Calculated properties

With MACE-MPA-0 (machine-learned potential), we obtain for Mg3Cu2In2 (R-3m) a formation energy of -0.1 eV per atom.
Calculations on K2NiCl4 (I4/mmm) with DFT (r2SCAN) yield a formation energy of -1.7 eV per atom.
Calculations on ordered Sn0.5Ge0.125Si0.375 (Cm) with DFT (PBEsol) yield a formation energy of 0.1 eV per atom.
With SevenNet-0 (machine-learned potential), we obtain for K2ZrCl4Br2 (I4/m) a formation energy of -1.9 eV per atom.
Calculations on Pt5Pd3 (R-3m) with hybrid DFT (HSE06) (remark: doubtful: it includes the strain energy of another functional's geometry) yield a formation energy of -0.1 eV per atom.
Calculations on AgCuZnSnSe4 (C2) (chemically ordered, C2) with PET-OMat-S (machine-learned potential) yield a formation energy of -0.4 eV per atom.
Calculations on CaTiIrAl (P4/nmm) with DFT (r2SCAN) yield a formation energy of -0.4 eV per atom.
With hybrid DFT (HSE06), we obtain for MgNbNi2 (Fm-3m) a formation energy of -0.1 eV per atom.
With DFT (PBEsol), we obtain for YMnPdGe2 (I-4m2) a formation energy of -0.7 eV per atom.
With DFT (r2SCAN), we obtain for Ca2Cu3Ga (R-3m) a formation energy of -0.2 eV per atom.
With SCAN, we obtain for Al2Ga2Sb3As (P3m1) (remark: doubtful: it includes the strain energy of another functional's geometry) a formation energy of -0.2 eV per atom.
Calculations on Co2NiPd2Al5 (P-1) with DFT (PBEsol) yield a formation energy of -0.7 eV per atom.